CoAg2Cu [#10], +0.8% (010) biaxial strain | EAM (force field) | volume 14.7 Å³/atom
rhombohedral Sb [#166] | PBEsol (remark: doubtful) | density of states within about 0.4 eV of the Fermi level 0.183 states/eV per atom
Li2SrGeS4 [I-42m], +1.6% biaxial strain in the (001) plane, other dimensions held | GLLB-SC | mean electron effective mass 0.49 m_e
Sr3ZrTiRuO9 [P3m1], -1.6% uniaxial strain along [0001] | PBEsol | mean transverse strain 0.494 %
Y2NBr3 [#72] | r2SCAN | volume 24.4 Å³/atom
NbTa3 [#123], keeping the NbMo3 lattice | PBE | density of states within about 0.2 eV of the Fermi level 1.164 states/eV per atom | mean Fermi velocity 5.983 10⁵ m/s
HfSi2O6 [C222], at 3 GPa | RPBE | theoretical smallest direct gap 5.550 eV
NbHfSTe3 [P3m1] | rev-vdW-DF2 | density of states within about 0.2 eV of the Fermi level 0.643 states/eV per atom